Computed values

Ga2Al2N3As (Cm); HSE06; DOS within ~0.2 eV of E_F: 0.035 states/eV per atom
La4SnGe3 (Cm), biaxially strained by -2% in the (010) plane; HSE06; DOS within ~0.2 eV of E_F: 0.649 states/eV per atom; ΔE vs. the undeformed cell: 10.97 meV per atom; average in-plane normal stress (+ tensile, − compressive): -3.117 GPa
VRuF6 (R-3); AM05; DOS within ~0.2 eV of E_F: 0.647 states/eV per atom; spin polarisation in the vicinity of the Fermi level: 99.95 %; largest atomic spin magnetic moment: 1.675 μ_B
discandium carbide (Sc2C) (P6_3mc); HSE06; DOS within ~0.2 eV of E_F: 0.420 states/eV per atom
FeCo2Ga (Fm-3m); HSE06; DOS within ~0.2 eV of E_F: 0.648 states/eV per atom; spin polarisation in the vicinity of the Fermi level: -63.32 %; largest atomic spin magnetic moment: 3.255 μ_B
LaV2Si2C (P4/mmm); r2SCAN; DOS within ~0.2 eV of E_F: 0.579 states/eV per atom; free-carrier plasma energy averaged over all directions: 2.783 eV; basal-plane Drude plasma energy ħω_p: 2.989 eV; c-axis Drude plasma frequency: 2.317 eV; ⟨ρλ⟩ (orientational average): 20.89 10⁻¹⁶ Ω m²; basal-plane ρλ: 17.29 10⁻¹⁶ Ω m²
Zr2TiNbN4 (I4/mmm); HSE06; DOS within ~0.2 eV of E_F: 0.359 states/eV per atom
WRu2In (P4/mmm); PBEsol; DOS within ~0.2 eV of E_F: 0.806 states/eV per atom; average v_F: 4.673 10⁵ m/s; Voigt–Reuss–Hill shear modulus: 85.51 GPa; polycrystalline Young's modulus (Hill): 226.7 GPa; elastic stiffness constant C11: 343.2 GPa; elastic stiffness constant C12: 122.7 GPa
TiAlCo4 (F-43m); rev-vdW-DF2; DOS within ~0.2 eV of E_F: 1.374 states/eV per atom; spin polarisation in the vicinity of the Fermi level: -34.75 %; largest atomic spin magnetic moment: 0.602 μ_B
Sr3MgIn2 (P4/mmm); PBEsol; DOS within ~0.2 eV of E_F: 0.670 states/eV per atom; Voigt–Reuss–Hill shear modulus: 16.07 GPa; polycrystalline Young's modulus (Hill): 40.28 GPa; elastic stiffness constant C11: 39.32 GPa; elastic stiffness constant C12: 19.49 GPa; elastic stiffness constant C13: 23.33 GPa
TiMo2NbC4 (Pmm2); LDA; DOS within ~0.2 eV of E_F: 0.414 states/eV per atom
ZrPt2Ag (I4/mmm); r2SCAN; DOS within ~0.2 eV of E_F: 0.356 states/eV per atom; average v_F: 5.841 10⁵ m/s; free-carrier plasma energy averaged over all directions: 4.709 eV; basal-plane Drude plasma energy ħω_p: 4.262 eV; c-axis Drude plasma frequency: 5.496 eV; ⟨ρλ⟩ (orientational average): 14.91 10⁻¹⁶ Ω m²
MgZn2Te3 (P-3m1); r2SCAN; DOS within ~0.2 eV of E_F: 0.341 states/eV per atom
BaAgGaSn2 (I4mm); r2SCAN; DOS within ~0.2 eV of E_F: 0.325 states/eV per atom; free-carrier plasma energy averaged over all directions: 5.073 eV; basal-plane Drude plasma energy ħω_p: 5.768 eV; c-axis Drude plasma frequency: 3.266 eV; ⟨ρλ⟩ (orientational average): 17.16 10⁻¹⁶ Ω m²; basal-plane ρλ: 13.81 10⁻¹⁶ Ω m²
ScTi5 (P-62m), keeping the ScHf5 lattice; HSE06; DOS within ~0.2 eV of E_F: 0.827 states/eV per atom
NiCu3 (Cmmm); TM; DOS within ~0.2 eV of E_F: 0.533 states/eV per atom; average v_F: 4.656 10⁵ m/s
La3CuGe3 (Imm2); BLYP; DOS within ~0.2 eV of E_F: 0.827 states/eV per atom
Ti5Te (Cmmm), pressure: 4 GPa; LDA; DOS within ~0.2 eV of E_F: 1.327 states/eV per atom
Ti3RuCN (Imm2); r2SCAN; DOS within ~0.2 eV of E_F: 0.670 states/eV per atom; free-carrier plasma energy averaged over all directions: 2.860 eV; ⟨ρλ⟩ (orientational average): 14.03 10⁻¹⁶ Ω m²
ScCuAl2 (P4/mmm); r2SCAN; DOS within ~0.2 eV of E_F: 0.480 states/eV per atom; average v_F: 5.984 10⁵ m/s
Hf2W3 (R-3m); HSE06; DOS within ~0.2 eV of E_F: 0.697 states/eV per atom; Voigt–Reuss–Hill shear modulus: 72.25 GPa; polycrystalline Young's modulus (Hill): 194.0 GPa; elastic stiffness constant C11: 294.3 GPa; elastic stiffness constant C12: 152.0 GPa; elastic stiffness constant C13: 155.2 GPa
ZrTiN2 (Pmmn); HSE06; DOS within ~0.2 eV of E_F: 0.304 states/eV per atom
hcp thallium; LDA; DOS within ~0.2 eV of E_F: 0.393 states/eV per atom; average v_F: 12.06 10⁵ m/s
BaAlIn3 (I4mm), keeping the BaMgIn3 lattice; HSE06; DOS within ~0.2 eV of E_F: 0.274 states/eV per atom
Fe5Ga (Cmmm), biaxially strained by -0.8% in the (001) plane; r2SCAN; DOS within ~0.2 eV of E_F: 0.528 states/eV per atom; spin polarisation in the vicinity of the Fermi level: -33.80 %; largest atomic spin magnetic moment: 2.809 μ_B; ΔE vs. the undeformed cell: 0.674 meV per atom; average in-plane normal stress (+ tensile, − compressive): -1.173 GPa
MnFe2Al (Fm-3m); LAK (remark: not the ground state); DOS within ~0.2 eV of E_F: 1.067 states/eV per atom; average v_F: 2.705 10⁵ m/s; spin polarisation in the vicinity of the Fermi level: -68.47 %; largest atomic spin magnetic moment: 3.359 μ_B
V3Li (Cmmm); MS-B86bl; DOS within ~0.2 eV of E_F: 1.037 states/eV per atom; average v_F: 2.966 10⁵ m/s
SnGe3C2 (P3m1); LDA; DOS within ~0.2 eV of E_F: 0.151 states/eV per atom
Sr3InO (Pm-3m); optB88-vdW; DOS within ~0.2 eV of E_F: 0.975 states/eV per atom
ZrRhPtAu (Pmmm); WC+SOC; DOS within ~0.2 eV of E_F: 0.126 states/eV per atom
V3Te (Pm-3m); r²SCAN+SOC; DOS within ~0.2 eV of E_F: 0.824 states/eV per atom; average v_F: 3.029 10⁵ m/s
In2AlGaTe4 (I-42m); r²SCAN+SOC; DOS within ~0.2 eV of E_F: 0.140 states/eV per atom